Relaxed structures from a DFT study of As on Ga's site near the interface of HfO2 on GaAs(110)

They can include metastable forms and reference structures, such as a clean host or a free molecule. Learned potentials proposed many of the starting structures, and made any amorphous part.

A periodic cell (As49Ga47H4Hf39O78, charge -2), relaxed in r2SCAN:
217
Lattice="11.3358 0 0 0 12.0234 0 -0.0142 0.5917 27.5038" pbc="T T T"
Ga 8.169 2.262 0.073
As 0.938 0.378 0.175
Ga 2.627 2.113 0.315
As 6.88 4.397 0.275
As 3.125 9.925 0.3
As 1.327 4.231 0.428
Ga 8.743 10.343 0.431
Ga 2.666 6.204 0.718
Ga 8.447 6.202 0.717
As 1.387 8.265 0.686
As 7.321 8.34 0.68
Ga 5.766 0.138 2.119
As 9.741 2.245 2.204
Ga 11.311 0.33 2.319
As 4.23 2.102 2.281
Ga 11.282 4.139 2.405
Ga 5.617 4.159 2.385
As 4.35 10.1 2.398
As 4.32 6.218 2.487
As 9.942 10.331 2.546
As 9.982 6.222 2.569
Ga 5.784 8.177 2.589
Ga 11.277 8.322 2.634
As 7.036 0.193 4.293
Ga 8.468 2.208 4.296
As 1.406 0.226 4.366
Ga 2.918 2.155 4.368
As 1.449 4.151 4.372
As 7.044 4.192 4.414
Ga 2.827 10.239 4.371
Ga 2.846 6.186 4.452
Ga 8.511 6.163 4.522
As 1.446 8.209 4.533
Ga 8.485 10.263 4.491
As 7.163 8.198 4.565
Ga 5.677 0.19 6.337
As 9.91 2.186 6.326
Ga 0.03 0.205 6.422
As 4.261 2.185 6.429
Ga 0.044 4.161 6.384
Ga 5.665 4.198 6.441
As 4.241 10.221 6.399
As 4.254 6.204 6.475
As 9.956 6.165 6.487
Ga 0.006 8.201 6.516
Ga 5.666 8.216 6.486
As 9.944 10.222 6.476
As 7.104 12.191 8.344
Ga 8.515 2.186 8.35
As 1.463 4.187 8.381
As 7.081 4.184 8.45
Ga 2.836 10.221 8.432
As 1.407 0.19 8.477
Ga 2.855 2.168 8.45
Ga 2.86 6.201 8.493
Ga 8.511 6.187 8.472
As 1.437 8.195 8.508
As 7.094 8.21 8.48
Ga 8.544 10.199 8.494
As 9.974 2.204 10.333
Ga 5.676 12.192 10.336
Ga 0.067 4.197 10.37
As 4.238 2.155 10.475
Ga 5.631 4.179 10.454
As 4.256 6.212 10.521
As 9.934 6.174 10.466
Ga 0.056 8.152 10.543
Ga 5.652 8.237 10.465
As 4.198 10.22 10.461
As 9.992 10.166 10.514
Ga 0.029 12.211 10.549
As 7.28 12.189 12.198
Ga 8.512 2.275 12.266
As 1.52 4.168 12.337
Ga 8.39 6.203 12.382
As 7.029 4.183 12.454
As 7.03 8.225 12.462
Ga 8.57 10.128 12.515
Ga 2.751 10.219 12.511
Ga 2.908 2.122 12.588
As 1.448 8.124 12.591
Ga 2.966 6.145 12.658
As 1.353 12.228 12.663
Ga 5.721 12.108 13.969
As 10.022 2.334 14.221
Ga -0.005 4.495 14.175
As 9.657 6.221 14.44
As 4.193 10.234 14.407
Ga 5.648 8.228 14.516
Ga 11.158 8.182 14.455
As 4.343 2.051 14.569
Ga 5.686 4.152 14.557
As 4.288 6.175 14.749
As 9.77 10.19 14.709
Ga 11.109 12.221 14.696
H 8.968 2.429 15.301
O 1.202 5.091 15.403
O 6.596 11.721 15.585
H 6.622 8.428 15.714
O 6.995 4.107 15.989
O 0.391 8.003 16.324
O 0.06 0.672 16.567
Hf 4.358 11.932 16.641
Hf 8.31 5.591 16.786
Hf 1.57 6.26 16.846
O 8.636 7.915 17.244
O 9.045 3.787 17.346
Hf 10.254 9.087 17.382
Hf 7.249 11.595 17.413
O 3.048 1.18 17.495
O 5.814 1.165 17.481
O 6.509 6.278 17.476
O 2.79 10.749 17.509
O 3.257 7.499 17.64
O 5.401 10.452 17.649
O 8.455 1.307 17.701
Hf 6.881 2.846 17.667
Hf 10.332 2.254 17.773
O 2.849 4.911 17.778
O 5.033 3.757 17.875
O 0.198 5.52 18.007
O 8.996 10.666 17.986
Hf 4.621 5.918 18.082
Hf 1.271 12.12 18.133
O 1.023 2.381 18.281
Hf 3.156 2.987 18.438
Hf 3.802 9.306 18.499
O 0.263 10.259 18.559
O 8.702 5.947 18.763
Hf 7.422 7.609 18.95
O 10.591 7.908 19.064
O 10.737 0.784 19.215
O 5.285 7.785 19.243
O 7.075 11.811 19.51
Hf 10.543 5.894 19.636
O 7.108 3.233 19.678
O 10.396 3.414 19.692
O 2.314 9.093 19.913
Hf 9.149 11.633 19.878
O 4.911 5.229 20.022
O 7.68 9.299 19.974
O 1.949 0.641 20.064
O 4.381 2.058 20.069
O 2.225 3.656 20.116
O 4.376 10.631 20.166
Hf 0.268 9.063 20.349
Hf 0.663 2.293 20.536
O 7.239 6.769 20.785
Hf 8.736 3.418 20.948
Hf 6.364 10.548 20.873
O 8.88 1.365 20.95
O 0.67 6.417 20.971
O 10.366 10.494 21.029
Hf 5.468 3.448 21.055
Hf 3.673 12.436 21.139
O 9.442 5.286 21.27
Hf 5.271 6.819 21.282
O 3.283 6.974 21.353
Hf 2.216 5.137 21.564
O 10.071 8.026 21.731
Hf 3.13 9.053 21.839
O 5.315 8.866 21.86
O 8.116 11.16 21.915
O 0.799 3.686 22.107
O 7.163 4.348 22.099
O 11.281 1.346 22.207
O 1.168 8.827 22.244
O 3.966 4.219 22.267
O 5.44 11.777 22.308
O 2.788 10.973 22.379
Hf 8.165 6.279 22.575
O 3.126 1.476 22.725
O 5.772 2.402 22.763
Hf 9.225 9.589 22.757
Hf 9.389 0.822 22.921
O 9.229 3.006 22.924
Hf 0.16 7.275 23.101
O 7.755 8.223 23.128
O 5.847 6.523 23.193
O 1.644 5.882 23.365
O 9.908 6.14 23.725
O 3.588 8.312 23.747
O 10.093 11.156 23.796
Hf 0.437 2.67 23.877
Hf 4.101 3.005 24.037
Hf 7.412 3.175 23.963
Hf 5.817 8.753 23.968
O 7.666 1.139 24.075
Hf 2.923 11.836 24.184
Hf 6.053 11.984 24.23
O 10.335 8.691 24.256
O 7.038 10.295 24.376
O 7.706 5.337 24.463
O 1.364 0.923 24.645
O 2.188 3.401 24.598
O 10.307 1.462 24.723
O 4.444 10.412 24.744
O 3.917 5.078 24.809
O 4.422 1.045 24.858
O 11.309 4.37 25.04
O 5.814 3.589 25.072
O 1.569 10.382 25.142
Hf 5.725 5.74 25.175
O 1.009 7.507 25.157
Hf 1.996 5.41 25.289
Hf 11.212 11.835 25.449
Hf 9.575 5.163 25.461
Hf 2.883 8.804 25.532
O 5.746 7.68 25.59
O 8.666 3.39 25.791
Hf 10.804 8.502 26.136
O 3.166 6.936 26.379
O 9.7 6.883 26.628
O 10.115 10.378 26.606
H 3.668 2.806 26.66
H 6.367 8.837 27.023
As 7.043 0.653 27.435

A periodic cell (As49Ga47H4Hf39O78, charge -2), relaxed in r2SCAN:
217
Lattice="11.3358 0 0 0 12.0234 0 -0.0142 0.5917 27.5038" pbc="T T T"
As 7.042 0.155 0.047
Ga 8.191 2.302 0.16
As 0.738 0.626 0.3
As 6.882 4.406 0.314
Ga 2.677 2.255 0.541
As 1.264 4.338 0.493
As 1.323 8.465 0.549
Ga 8.704 10.409 0.456
Ga 8.452 6.242 0.626
As 7.302 8.392 0.693
Ga 2.666 6.324 0.752
Ga 5.786 0.132 2.254
As 9.724 2.348 2.31
As 4.247 10.254 2.283
As 4.272 2.164 2.435
Ga 5.598 4.249 2.415
Ga 11.228 0.411 2.544
Ga 11.255 4.234 2.504
As 4.341 6.345 2.501
As 9.96 6.315 2.54
Ga 0.008 8.371 2.607
Ga 5.721 8.413 2.616
As 9.946 10.359 2.562
As 1.456 0.263 4.449
As 7.076 0.271 4.383
Ga 8.449 2.29 4.391
As 1.46 4.246 4.425
As 7.043 4.287 4.435
Ga 2.985 10.309 4.351
Ga 2.901 2.239 4.454
Ga 2.855 6.282 4.464
Ga 8.512 6.26 4.514
As 1.493 8.317 4.529
Ga 8.497 10.316 4.524
As 7.148 8.272 4.571
Ga 5.692 0.241 6.393
As 9.94 2.259 6.373
Ga 0.049 4.244 6.421
Ga 0.041 0.258 6.46
As 4.278 2.246 6.484
Ga 5.668 4.269 6.459
As 9.963 6.245 6.484
As 4.266 6.275 6.492
Ga 0.037 8.267 6.499
Ga 5.678 8.29 6.508
As 4.252 10.285 6.466
As 9.962 10.274 6.501
As 7.124 0.221 8.388
Ga 8.526 2.242 8.377
As 1.477 4.244 8.407
As 1.421 0.24 8.51
Ga 2.863 2.221 8.483
As 7.096 4.24 8.458
Ga 8.521 6.246 8.467
Ga 2.872 6.258 8.506
As 1.447 8.246 8.513
As 7.106 8.261 8.503
Ga 8.556 10.247 8.507
Ga 2.849 10.269 8.469
As 9.983 2.245 10.358
Ga 0.074 4.239 10.38
Ga 5.643 4.22 10.449
Ga 5.69 12.23 10.363
As 4.255 2.194 10.498
As 9.939 6.212 10.465
As 4.272 6.251 10.534
Ga 0.06 8.184 10.533
Ga 5.662 8.276 10.482
As 10.003 10.203 10.524
As 4.21 10.258 10.494
Ga 0.033 0.226 10.557
As 7.284 12.212 12.236
Ga 8.508 2.303 12.274
As 1.535 4.193 12.339
As 7.038 4.216 12.448
Ga 8.397 6.235 12.373
As 7.039 8.255 12.483
Ga 8.582 10.15 12.515
Ga 2.741 10.231 12.506
Ga 2.923 2.154 12.595
As 1.461 8.133 12.576
Ga 2.986 6.165 12.663
As 1.372 12.256 12.656
Ga 5.671 12.118 13.955
As 10.03 2.341 14.219
Ga 0 4.497 14.157
As 9.678 6.235 14.421
Ga 11.187 8.188 14.429
As 4.16 10.235 14.415
Ga 5.702 4.159 14.534
Ga 5.654 8.254 14.53
As 4.337 2.077 14.588
Ga 11.133 12.226 14.65
As 9.804 10.191 14.69
As 4.313 6.185 14.76
H 8.985 2.417 15.309
O 1.191 5.059 15.415
O 6.495 11.665 15.595
H 6.59 8.492 15.756
O 7.034 4.098 15.947
O 0.403 7.997 16.316
O 0.082 0.698 16.522
Hf 4.367 11.896 16.641
Hf 8.327 5.597 16.744
Hf 1.55 6.228 16.856
O 8.651 7.878 17.214
O 9.057 3.795 17.32
Hf 10.241 9.045 17.342
O 6.522 6.269 17.407
Hf 7.24 11.589 17.388
O 3.069 1.155 17.474
O 5.849 1.169 17.47
O 2.739 10.718 17.481
Hf 6.92 2.842 17.623
O 3.216 7.461 17.622
O 8.517 1.29 17.676
Hf 10.383 2.307 17.68
O 2.876 4.892 17.729
O 5.08 3.746 17.82
O 5.373 10.482 17.77
O 8.985 10.641 17.828
O 0.192 5.475 18.026
Hf 4.634 5.913 18.012
Hf 1.286 12.143 18.077
O 1.075 2.422 18.223
Hf 3.208 2.981 18.395
Hf 3.703 9.255 18.489
O 0.098 10.363 18.645
O 8.697 5.935 18.738
Hf 7.396 7.554 18.931
O 10.64 7.893 19.035
O 10.79 0.88 19.136
O 5.271 7.734 19.189
O 7.222 11.762 19.479
Hf 10.523 5.889 19.641
Hf 9.288 11.669 19.646
O 7.153 3.174 19.658
O 10.408 3.411 19.683
O 2.153 9.035 19.844
O 4.976 5.177 19.944
O 7.699 9.256 19.884
O 1.916 0.61 20.004
O 4.326 2.086 20.03
O 2.252 3.707 20.055
O 4.187 10.357 20.232
Hf 0.17 9.102 20.367
Hf 0.718 2.361 20.46
Hf 6.275 10.445 20.677
O 7.226 6.774 20.804
O 8.91 1.212 20.987
Hf 8.767 3.349 20.961
Hf 5.517 3.39 20.961
O 0.641 6.33 21.03
O 10.153 10.549 21.064
O 9.381 5.248 21.212
Hf 3.475 0.492 21.278
Hf 5.244 6.721 21.28
O 3.268 6.987 21.276
Hf 2.254 5.131 21.546
O 5.426 12.094 21.602
O 10.034 7.99 21.654
Hf 3.136 9.097 21.744
O 5.325 8.764 21.808
O 0.122 1.247 22.088
O 0.871 3.658 22.106
O 7.214 4.294 22.127
O 4.117 4.284 22.217
O 1.146 8.836 22.214
O 7.585 10.892 22.296
O 2.931 1.84 22.554
Hf 8.143 6.234 22.58
O 5.914 2.296 22.711
Hf 9.18 9.537 22.72
O 3.096 10.97 22.685
Hf 9.632 0.81 22.909
O 9.313 2.947 22.872
Hf 0.159 7.179 23.05
O 5.877 6.43 23.176
O 7.692 8.245 23.272
O 1.782 5.856 23.368
Hf 6.232 12.261 23.412
O 9.965 5.967 23.588
O 3.595 8.337 23.676
Hf 0.872 2.384 23.762
O 10.043 11.068 23.79
Hf 5.727 8.592 23.922
Hf 4.213 3.029 23.951
Hf 7.61 3.159 24.045
O 7.887 1.11 24.08
O 10.195 8.514 24.145
O 5.548 10.562 24.183
O 7.804 5.304 24.499
O 1.656 12.531 24.529
O 4.615 0.97 24.558
O 10.647 1.396 24.618
Hf 3.356 11.458 24.715
O 2.399 3.19 24.797
O 3.993 5.007 24.796
O 0.156 4.178 24.933
O 5.913 3.492 25.026
O 0.967 9.758 25.094
Hf 5.815 5.641 25.221
O 0.759 7.119 25.163
Hf 1.998 5.204 25.291
Hf 9.81 5.107 25.404
Hf 2.551 8.431 25.399
Hf 0.057 11.655 25.454
O 5.811 7.566 25.576
O 8.813 3.393 25.826
O 3.736 9.863 25.863
Hf 10.729 8.563 26.033
O 3.094 6.761 26.383
O 9.678 6.823 26.572
O 10.015 10.412 26.579
H 3.662 2.699 26.851
H 6.327 8.995 27.048
As 2.188 11.397 27.439

A periodic cell (As49Ga47H4Hf39O78, charge +2), relaxed in r2SCAN:
217
Lattice="11.3358 0 0 0 12.0234 0 -0.0142 0.5917 27.5038" pbc="T T T"
As 7.059 0.111 0.035
Ga 8.202 2.274 0.096
As 3.556 11.107 0.181
As 1.314 0.127 0.333
As 6.882 4.364 0.292
Ga 2.766 2.191 0.445
As 1.199 4.072 0.423
Ga 8.714 10.372 0.479
Ga 8.491 6.146 0.621
As 7.343 8.317 0.628
As 1.339 8.171 0.711
Ga 2.484 6.059 0.806
Ga 5.877 0.198 2.248
As 9.827 2.148 2.196
Ga 0.038 0.19 2.434
As 4.283 2.128 2.413
Ga 5.642 4.182 2.404
Ga 5.678 8.202 2.434
As 4.299 10.255 2.396
Ga 11.266 4.087 2.479
As 4.263 6.196 2.463
As 9.918 6.139 2.57
Ga 11.272 8.165 2.616
As 9.969 10.23 2.559
Ga 8.529 2.161 4.299
As 7.096 0.188 4.384
Ga 2.918 2.175 4.437
As 1.455 4.167 4.407
As 7.067 4.158 4.414
Ga 2.789 10.219 4.398
As 1.425 0.233 4.455
Ga 2.859 6.192 4.472
Ga 8.445 6.168 4.495
As 1.425 8.192 4.536
As 7.064 8.214 4.466
Ga 8.493 10.211 4.491
As 9.925 2.203 6.343
Ga 5.677 0.173 6.377
Ga 0.029 4.188 6.39
Ga 5.688 4.167 6.442
As 4.234 10.217 6.397
Ga 0.007 0.19 6.464
As 4.266 2.183 6.47
As 4.271 6.195 6.479
As 9.916 6.192 6.458
Ga 0.006 8.187 6.524
Ga 5.663 8.208 6.461
As 9.933 10.208 6.482
Ga 8.52 2.18 8.356
As 1.452 4.207 8.378
As 7.089 4.193 8.449
Ga 2.838 10.209 8.436
As 7.111 12.196 8.359
As 1.404 0.196 8.493
Ga 2.846 2.171 8.47
Ga 2.875 6.192 8.496
Ga 8.512 6.19 8.459
As 1.432 8.2 8.511
As 7.092 8.217 8.454
Ga 8.545 10.189 8.502
As 9.979 2.215 10.333
Ga 5.683 12.186 10.345
Ga 0.074 4.199 10.371
Ga 5.639 4.172 10.446
Ga 5.665 8.234 10.448
As 4.242 2.164 10.472
As 4.268 6.224 10.513
As 9.929 6.185 10.45
Ga 0.057 8.139 10.549
As 4.203 10.226 10.455
As 9.991 10.183 10.508
Ga 0.041 12.207 10.563
As 7.289 12.196 12.194
Ga 8.518 2.275 12.268
As 1.535 4.18 12.323
As 7.04 4.2 12.43
Ga 8.4 6.21 12.372
As 7.037 8.241 12.445
Ga 8.584 10.121 12.527
Ga 2.753 10.199 12.498
Ga 2.922 2.128 12.587
As 1.455 8.122 12.575
Ga 2.992 6.139 12.653
As 1.377 12.235 12.654
Ga 5.698 12.064 13.942
As 10.037 2.359 14.202
Ga 0.016 4.518 14.157
As 9.676 6.243 14.413
Ga 11.18 8.187 14.44
As 4.177 10.214 14.402
As 4.384 2.061 14.533
Ga 5.72 4.149 14.537
Ga 5.672 8.233 14.512
As 4.333 6.179 14.717
As 9.804 10.201 14.671
Ga 11.12 12.239 14.651
H 8.997 2.419 15.3
O 1.207 5.136 15.385
O 6.51 11.686 15.59
H 6.627 8.465 15.718
O 7.029 4.132 15.949
O 0.397 8.044 16.32
O 0.07 0.729 16.512
Hf 4.371 11.94 16.633
Hf 8.33 5.639 16.759
Hf 1.552 6.277 16.857
O 8.66 7.89 17.217
O 9.054 3.836 17.318
O 3.069 1.214 17.437
O 6.523 6.308 17.428
Hf 10.236 9.07 17.363
Hf 7.243 11.632 17.392
O 5.844 1.205 17.463
O 2.736 10.768 17.48
Hf 6.921 2.88 17.623
O 3.236 7.496 17.615
O 8.516 1.331 17.675
Hf 10.379 2.351 17.672
O 2.878 4.933 17.71
O 5.083 3.798 17.838
O 5.373 10.52 17.76
O 8.988 10.675 17.809
O 0.188 5.531 18.018
Hf 4.637 5.947 18.027
Hf 1.289 12.2 18.059
O 1.07 2.478 18.2
Hf 3.197 3.034 18.382
Hf 3.71 9.302 18.478
O 0.068 10.424 18.689
O 8.701 5.961 18.766
Hf 7.409 7.581 18.95
O 10.801 0.939 19.138
O 10.624 7.94 19.065
O 5.273 7.767 19.239
O 7.249 11.8 19.491
Hf 9.325 11.692 19.628
O 7.161 3.233 19.656
O 10.414 3.472 19.68
Hf 10.542 5.928 19.653
O 2.155 9.07 19.863
O 7.709 9.293 19.873
O 1.936 0.694 19.969
O 4.348 2.16 20.02
O 4.928 5.243 19.979
O 2.245 3.76 20.053
O 4.223 10.349 20.209
Hf 0.718 2.416 20.449
Hf 0.164 9.152 20.39
Hf 6.285 10.48 20.656
Hf 8.775 3.402 20.945
O 7.245 6.848 20.851
O 8.93 1.256 20.986
Hf 5.534 3.463 20.963
O 0.671 6.402 21.031
O 10.135 10.598 21.104
Hf 3.497 0.617 21.222
O 9.409 5.292 21.242
Hf 5.255 6.789 21.292
O 3.286 7.071 21.471
Hf 2.249 5.171 21.562
O 5.421 12.104 21.607
O 10.038 8.038 21.711
Hf 3.122 9.163 21.735
O 5.279 8.825 21.909
O 0.157 1.287 22.094
O 0.872 3.709 22.115
O 7.216 4.35 22.121
O 4.111 4.298 22.232
O 1.143 8.92 22.239
O 7.543 10.86 22.34
O 3.021 11.075 22.507
O 2.877 1.894 22.553
Hf 8.184 6.274 22.599
O 5.935 2.322 22.698
Hf 9.198 9.572 22.77
Hf 9.661 0.901 22.882
O 9.318 2.996 22.87
Hf 0.202 7.265 23.094
O 5.873 6.508 23.206
O 1.77 5.896 23.387
O 7.738 8.276 23.375
Hf 6.262 12.276 23.4
O 9.994 6.058 23.636
Hf 0.936 2.428 23.752
O 10.04 11.146 23.814
Hf 4.214 3.043 23.942
Hf 5.792 8.66 23.942
Hf 7.585 3.19 24.011
O 3.512 8.946 24.022
O 7.905 1.144 24.066
O 10.271 8.61 24.214
O 5.566 10.615 24.324
O 4.556 0.935 24.429
O 7.809 5.321 24.496
Hf 3.396 11.337 24.479
O 10.719 1.447 24.633
O 1.73 12.43 24.661
O 2.428 3.21 24.837
O 3.999 5.051 24.766
O 0.183 4.217 24.891
O 5.902 3.523 25.019
Hf 5.804 5.683 25.201
O 0.892 7.282 25.188
Hf 2.035 5.26 25.285
O 0.985 9.884 25.334
Hf 9.82 5.081 25.388
Hf 11.313 11.651 25.387
O 5.644 7.619 25.586
O 8.809 3.368 25.801
Hf 2.534 8.551 25.786
Hf 10.747 8.559 26.134
O 3.09 6.737 26.447
O 3.45 10.375 26.365
O 9.724 6.779 26.579
O 10.026 10.437 26.623
H 3.843 2.817 26.834
H 6.443 8.875 26.925

A periodic cell (As49Ga47H4Hf39O78), relaxed in r2SCAN:
217
Lattice="11.3358 0 0 0 12.0234 0 -0.0142 0.5917 27.5038" pbc="T T T"
Ga 8.177 2.303 0.09
As 1.227 0.142 0.339
As 6.858 4.391 0.283
As 1.327 4.064 0.44
Ga 2.854 2.076 0.475
Ga 8.685 10.387 0.483
Ga 8.474 6.174 0.616
As 7.318 8.337 0.645
As 1.266 8.062 0.702
Ga 2.68 6.04 0.775
As 2.02 10.219 1.628
Ga 5.862 0.242 2.185
As 9.751 2.254 2.209
Ga 11.269 0.327 2.436
Ga 5.655 4.201 2.426
As 4.295 2.147 2.455
Ga 11.3 4.12 2.464
As 4.308 6.227 2.528
Ga 5.703 8.237 2.504
As 4.342 10.277 2.469
As 9.898 6.137 2.571
As 9.952 10.274 2.558
Ga 11.209 8.177 2.706
Ga 8.48 2.19 4.332
As 7.06 0.182 4.362
As 1.447 4.177 4.42
As 7.045 4.171 4.45
As 1.407 0.244 4.451
Ga 2.896 2.183 4.477
Ga 2.833 6.212 4.511
Ga 8.445 6.17 4.529
As 7.085 8.221 4.516
Ga 8.489 10.238 4.511
Ga 2.866 10.27 4.507
As 1.445 8.228 4.566
Ga 5.68 0.195 6.398
As 9.907 2.203 6.355
Ga 0.011 4.195 6.41
Ga 0.002 0.214 6.477
As 4.258 2.184 6.498
Ga 5.656 4.19 6.473
As 4.26 6.206 6.505
As 9.918 6.199 6.48
Ga 0 8.208 6.545
Ga 5.663 8.221 6.507
As 4.256 10.228 6.513
As 9.933 10.219 6.498
As 7.109 0.18 8.383
Ga 8.501 2.203 8.375
As 1.443 4.204 8.394
As 1.392 0.197 8.511
Ga 2.827 2.18 8.493
As 7.074 4.197 8.466
Ga 2.849 6.209 8.517
Ga 8.497 6.201 8.48
As 1.43 8.2 8.528
As 7.088 8.217 8.494
Ga 2.817 10.229 8.5
Ga 8.534 10.204 8.513
As 9.963 2.218 10.349
Ga 0.051 4.212 10.381
Ga 5.663 12.206 10.358
As 4.227 2.168 10.498
Ga 5.615 4.191 10.456
As 4.249 6.222 10.536
As 9.92 6.185 10.467
Ga 0.037 8.156 10.547
Ga 5.635 8.248 10.475
As 4.191 10.232 10.505
As 9.982 10.174 10.522
Ga 0.005 12.223 10.562
As 7.263 12.2 12.221
Ga 8.482 2.291 12.265
As 1.512 4.181 12.339
As 7.017 4.205 12.446
Ga 8.372 6.225 12.371
As 7.014 8.242 12.472
Ga 8.554 10.137 12.509
Ga 2.721 10.221 12.52
Ga 2.896 2.143 12.598
As 1.444 8.125 12.579
Ga 2.958 6.154 12.665
As 1.352 12.244 12.653
Ga 5.653 12.116 13.942
As 10.003 2.344 14.213
Ga 11.311 4.501 14.155
As 9.663 6.248 14.412
Ga 11.165 8.203 14.421
As 4.144 10.238 14.426
Ga 5.682 4.168 14.531
Ga 5.637 8.257 14.525
As 4.324 2.078 14.581
Ga 11.11 12.234 14.636
As 9.779 10.201 14.683
As 4.291 6.192 14.761
H 8.947 2.408 15.295
O 1.159 5.061 15.42
O 6.48 11.688 15.592
H 6.585 8.491 15.742
O 7.02 4.131 15.947
O 0.398 8.026 16.31
O 0.077 0.725 16.513
Hf 4.365 11.934 16.63
Hf 8.323 5.625 16.73
Hf 1.556 6.262 16.824
O 8.656 7.912 17.204
O 9.06 3.832 17.307
Hf 10.239 9.08 17.327
O 6.524 6.31 17.416
Hf 7.237 11.627 17.376
O 3.076 1.195 17.478
O 5.85 1.205 17.464
O 2.73 10.758 17.48
Hf 10.385 2.342 17.645
Hf 6.919 2.877 17.612
O 3.225 7.501 17.62
O 8.523 1.325 17.671
O 2.879 4.929 17.71
O 5.083 3.787 17.837
O 5.375 10.523 17.786
O 8.983 10.675 17.816
O 0.219 5.535 18.035
Hf 4.63 5.953 17.998
Hf 1.288 12.196 18.062
O 1.074 2.471 18.203
Hf 3.201 3.029 18.38
Hf 3.697 9.301 18.478
O 8.709 5.97 18.733
O 0.077 10.424 18.664
Hf 7.413 7.593 18.913
O 10.628 7.948 19.043
O 10.797 0.942 19.13
O 5.273 7.774 19.208
O 7.244 11.817 19.479
O 7.153 3.226 19.65
Hf 10.538 5.943 19.632
Hf 9.311 11.706 19.611
O 10.415 3.471 19.675
O 2.15 9.066 19.855
O 7.69 9.299 19.873
O 1.913 0.676 19.994
O 4.323 2.142 20.039
O 2.242 3.754 20.047
O 4.93 5.23 19.96
O 4.179 10.404 20.22
Hf 0.711 2.414 20.443
Hf 0.165 9.16 20.363
Hf 6.266 10.499 20.633
O 7.247 6.83 20.802
Hf 8.77 3.408 20.927
O 8.929 1.267 20.976
Hf 5.52 3.45 20.951
O 0.657 6.388 21.036
O 10.141 10.609 21.077
Hf 3.483 0.56 21.24
O 9.402 5.297 21.217
Hf 5.258 6.797 21.244
O 3.282 7.051 21.378
Hf 2.263 5.173 21.543
O 5.427 12.134 21.598
O 10.035 8.043 21.671
Hf 3.124 9.15 21.744
O 5.302 8.83 21.825
O 0.161 1.286 22.103
O 0.905 3.688 22.121
O 7.216 4.355 22.108
O 4.101 4.282 22.229
O 1.132 8.919 22.23
O 7.558 10.898 22.305
O 2.923 1.83 22.617
Hf 8.17 6.281 22.563
O 3.065 11.038 22.603
O 5.948 2.337 22.698
Hf 9.181 9.583 22.717
Hf 9.657 0.905 22.868
O 9.322 3.006 22.852
Hf 0.191 7.247 23.054
O 5.868 6.504 23.163
O 7.717 8.284 23.292
O 1.775 5.899 23.365
Hf 6.271 12.296 23.387
O 9.986 6.049 23.6
Hf 0.934 2.425 23.769
O 3.557 8.596 23.82
O 10.032 11.144 23.792
Hf 5.761 8.652 23.887
Hf 4.226 3.065 23.956
Hf 7.591 3.205 23.995
O 7.915 1.158 24.059
O 10.214 8.596 24.172
O 5.521 10.615 24.214
O 4.671 1.027 24.542
O 7.811 5.345 24.475
O 10.689 1.456 24.63
Hf 3.427 11.506 24.572
O 1.686 12.491 24.699
O 2.429 3.238 24.838
O 4.001 5.072 24.779
O 0.18 4.229 24.902
O 5.92 3.562 25.011
Hf 5.817 5.708 25.183
O 0.844 7.259 25.162
Hf 2.029 5.287 25.275
O 0.929 9.867 25.304
Hf 9.813 5.107 25.369
Hf 11.282 11.664 25.387
O 5.728 7.642 25.557
Hf 2.584 8.591 25.581
O 8.807 3.399 25.792
Hf 10.724 8.578 26.056
O 3.478 10.258 26.077
O 3.107 6.814 26.417
O 9.725 6.79 26.577
O 9.998 10.439 26.603
H 3.872 2.612 26.81
H 6.385 8.907 26.967
As 7.029 0.724 27.488
